1. Mn at the Σ13 (510) symmetric tilt grain boundary about [001] in bcc Mo, most favorable segregation site, 1 solute per 0.76 nm²: r2SCAN closest Mn-Mo separation at the solute atom 2.50 angstrom, Bader charge of the Mn solute 0.05 e, Hirshfeld spin moment of the Mn solute 2.88 μB, Voronoi atomic volume of segregated Mn 15.4 Å³